cubic ruthenium monoaluminide in Pm-3m, cubic, free-standing (110) slab, 1.9 nm thick,, 9 layers of atoms, upper face decorated with ordered oxygen adatoms at an areal density of 7.9 nm⁻² by r²SCAN (remark: magnetic here, unlike the bulk, perhaps spuriously; functionals differ widely on its moments) → maximum magnetic moment per atomic site 0.55 Bohr magnetons, minimum local magnetic moment (negative if antiparallel to the largest) -0.06 Bohr magnetons, signed sum of atomic magnetic moments in the 19-atom cell 1.21 Bohr magnetons